Computed values

Calculations on the reaction O-TiCl3* + O → O-TiOCl2* + Cl (ligand's substitution by a radical; following O-H* + TiCl4 → O-TiCl3* + HCl; the grafted Ti is bonded to one O and one OH of the surface) on hydroxylated (001) surface of anatase TiO₂, bearing 4.7 terminal OH groups per square nanometre (A = 1.28 nm² per surface cell) with RPBE//r2SCAN+rVV10 (remark: not checked against measurements) yield an energy change on going from the separated reactants to the separated products of -1.07 eV. With rev-vdW-DF2, we obtain for Ni adlayer on the Al-terminated Ni₂Al₃(101̄1) surface (in-plane cell area 1.21 nm²) (remark: not checked against measurements) an average formation energy per adsorbate at a coverage of 20.7 nm⁻², relative to bulk Ni of -0.03 eV. Calculations on Nb(OH)₃F₂ + H₂O → Nb(OH)₄F + HF (gas-phase protonolysis) with r2SCAN-D4//ωB97X-D3(BJ) (remark: the same calculation in ωB97M-V missed its lab check on transition metals' reaction enthalpies) yield an enthalpy of reaction at 298 K of 40.5 kJ mol⁻¹. With RPBE//rev-vdW-DF2, we obtain for SiH2Cl2 adsorbed on Si-terminated MnP-type RhSi(011) (axes b < a < c) precovered with 8.8 Cl per nm² (1.58 nm² cell) (remark: the same calculation in rev-vdW-DF2 missed its lab check on clean surfaces; an adsorbed state may be short-lived) a change in adsorption energy relative to the clean surface (positive = weaker binding) of 0.03 eV. With DFT-r2SCAN, we obtain for the C_Si–H complex near the Si(001)/HfO₂ interface (interface 1 (HfO₂ on the upper Si(001) face), 3.2 Å into the Si) (remark: one site in one model; shallow levels aren't counted; the passivant doesn't stay bonded at the defect; its depth differs with its charge) a charge state stable for all Fermi levels in the Si band gap of 1 e. With r2SCAN+rVV10, we obtain for Mo_5 on clean hexagonal La₂O₃(0001) (lowest-energy geometry found, no chemical reaction with the support) (remark: this method missed its lab check) a per-atom dissociation energy of the supported cluster into isolated adatoms of 2.54 eV, a dissociation energy for loss of one atom as an isolated adatom of 3.15 eV, an energy per atom relative to the bulk metal of 2.64 eV, an Eb = (E_slab + n E_atom − E_cluster/slab)/n of 3.35 eV and an energy required to break up into separate 3- and 2-atom clusters on the surface of 3.02 eV. With DFT-PBEsol, we obtain for As on Te's site in ZnTe [F-43m] (charge -1) a shortest As–Zn distance around As (×4) of 2.40 Å and a spring constant along the As–Zn axis for each of the 4 nearest Zn atoms of 5.9 eV/Å². Calculations on the O atom (of those within 4 Å) whose 1s level changes most at an O vacancy (charge 0) in amorphous oxide of In and Ga in the atomic ratio 1:5 with r2SCAN with a full core hole (remark: such values missed their lab check; a learned potential made the glass; some sites include a lasting rearrangement of the glass) yield a ⟨E_onset⟩ of the O K edge (mean of 32 sites, σ_abs = 0.25 Mb, broadening 1 eV, aligned to exp. ZnO peak) of 532.08 eV, a lower end of the range of oxygen K-edge onsets across 32 sites (defined at 0.25 Mb, 1 eV spectral broadening, energy axis calibrated with the measured ZnO peak) of 531.16 eV, a max E_onset of the O K edge (32 sites, σ_abs = 0.25 Mb, broadening 1 eV, aligned to exp. ZnO peak) of 533.06 eV, a variability (1 SD) of the O K-edge absorption threshold across 32 sites of 0.52 eV, an onset energy E_onset of the O K absorption edge at 0.25 Mb (average of the 4 sites with a first coordination shell of 2 Ga, 1 eV broadening, calibrated against the measured ZnO peak) of 531.42 eV and an onset energy E_onset of the O K absorption edge at 0.25 Mb (average of the 15 sites with a first coordination shell of 3 Ga, 1 eV broadening, calibrated against the measured ZnO peak) of 532.31 eV. Calculations on the reaction C(CH3)3* → H* + CH2C(CH3)2(g) (β-hydride elimination; the group's β H atom goes to a surface As atom that is bonded to its site) at two bonded surface atoms (Ga-C(CH3)3 and bare As) on otherwise clean GaAs(111)A (2×2) (A = 1.66 nm² per surface cell) with transition-state theory on RPBE//r2SCAN+rVV10 (remark: not checked against measurements) yield a log k (base 10, s⁻¹), 400 °C of -2.1, a log k (base 10, s⁻¹), 550 °C of 0.7 and a log k (base 10, s⁻¹), 700 °C of 2.6. Calculations on an O atom (bonded to 3 Hf at 1.99 to 2.24 Å; 3.6 Å from the defect's centre; 3.1 Å into the amorphous HfO2 from the interface) at interstitial O (charge +2; 5.4 Å into the amorphous HfO2 from the interface) in a stack of non-crystalline HfO₂ layer over a non-crystalline SiO₂ underlayer with r2SCAN ΔSCF on HSE06 geometries (remark: atoms' shifts narrowly missed their lab check; one small model of the interface; includes a wider rearrangement of the stack) yield an O 1s XPS peak shift toward higher binding energy from the average position inside the amorphous HfO₂ before the defect is introduced of -0.33 eV. With ωB97M-V/SMD//B3LYP-D4, we obtain for the first transition state in the aqueous cleavage of the Ge-H bond of GeH3-H by OH⁻ with N(CH3)4⁺ (3 further explicit waters, etchant at 1 mol/L, its parts already together, associative path; at this point: Ge-O forms) (remark: the vibrations don't confirm a saddle) a Wiberg bond order between the central Ge and the leaving H of 0.77, a central Ge atomic charge (IAO) of 0.47 e, an IAO charge on the leaving H of -0.25 e and a bond order (Wiberg) of the nascent Ge–O bond of 0.26. Calculations on the reaction Ni(Me-amd)2* → Ni(CH3NC(CH3)NCH2)(Me-amd)* + H* on Al/Ni-terminated NiAl(110) precovered with 5.5 C2H5 per nm² (1.64 nm² cell, Me-amd: N,N'-dimethylacetamidinate) with optB88-vdW//rev-vdW-DF2 (remark: the same calculation in rev-vdW-DF2 missed its lab check on clean surfaces' barriers; the layer rearranges into a lower form than its reference; the barrier may be far too high, as the path may not begin at the reactant's lowest pose; counts from the reactant's rearranged layer; the top may be too high, as its layer is in a higher form than the reactant's; the search may have missed a lower arrangement of the layer; getting through the layer probably has a higher barrier) yield an ETS − EIS, with the adsorbed reactant as initial state of 2.00 eV.